Calculated properties

Within rev-vdW-DF2, AsFCl2 [Cm] (at 1 GPa) is found to have a calculated VBM–CBM gap of 3.24 eV.
Within r2SCAN, the Ru-Zn compound RuZn7 [Fm-3m, cubic] (+2% uniaxial strain parallel to [001]) is found to have a density ρ of 8.381 g/cm3, a mean nearest-neighbour distance of 2.671 Å, a shortest bond length from Ru to its first coordination sphere of 2.671 Å, a longest Ru bond length in the first coordination shell of 2.707 Å and a ⟨ε_⊥⟩ of -0.702 %.